Relaxed structures from a DFT study of the recoil ejection of I from the surface of Si(111), with one H on each top Si atom, then modified (H replaced by I: 2.6 per nm²)

They can include metastable forms, forms that only their symmetry keeps from distorting, and reference structures, such as a clean host or a free molecule. Many lattices were held, and may come from another functional. Learned potentials proposed many of the starting structures, and made any amorphous part.

A slab (15 H, 3 I and 54 Si atoms), relaxed in r2SCAN with the first 27 atoms held:
72
Lattice="11.531 0 0 -5.7655 9.9861 0 0 0 25" pbc="T T F"
H 1.922 1.11 2
H 5.765 1.11 2
H 9.609 1.11 2
H 0 4.438 2
H 3.844 4.438 2
H 7.687 4.438 2
H -1.922 7.767 2
H 1.922 7.767 2
H 5.766 7.767 2
Si 1.922 1.11 3.496
Si 5.765 1.11 3.496
Si 9.609 1.11 3.496
Si 0 4.438 3.496
Si 3.844 4.438 3.496
Si 7.687 4.438 3.496
Si -1.922 7.767 3.496
Si 1.922 7.767 3.496
Si 5.766 7.767 3.496
Si 0 0 4.28
Si 3.844 0 4.28
Si 7.687 0 4.28
Si -1.922 3.329 4.28
Si 1.922 3.329 4.28
Si 5.766 3.329 4.28
Si -3.844 6.657 4.28
Si 0 6.657 4.28
Si 3.844 6.657 4.28
Si -0.001 0 6.628
Si 3.844 0.002 6.629
Si 7.685 0.002 6.628
Si -1.921 3.331 6.628
Si 1.92 3.331 6.628
Si 5.765 3.328 6.629
Si -3.846 6.659 6.628
Si -0.001 6.657 6.629
Si 3.844 6.659 6.628
Si 0 2.218 7.415
Si 3.841 2.221 7.415
Si 7.69 2.221 7.414
Si -1.925 5.549 7.415
Si 1.924 5.549 7.415
Si 5.765 5.547 7.414
Si -3.842 8.879 7.415
Si 0 8.876 7.415
Si 3.841 8.879 7.415
Si -0.001 2.206 9.769
Si 3.83 2.228 9.77
Si 7.699 2.228 9.769
Si 5.764 5.535 9.769
Si -1.936 5.557 9.77
Si 1.934 5.557 9.77
Si -3.832 8.886 9.769
Si -0.001 8.864 9.77
Si 3.83 8.886 9.769
Si 5.765 1.111 10.481
Si 0 4.44 10.482
Si 5.765 7.768 10.482
Si 1.922 1.111 10.554
Si 9.609 1.111 10.554
Si 3.843 4.44 10.555
Si 7.687 4.44 10.555
Si -1.922 7.769 10.555
Si 1.921 7.768 10.554
H 1.921 1.111 12.043
H 9.608 1.111 12.043
H 3.843 4.44 12.044
H 7.687 4.44 12.044
H -1.922 7.769 12.044
H 1.921 7.769 12.044
I 5.765 1.111 12.962
I 0 4.44 12.964
I 5.765 7.769 12.962
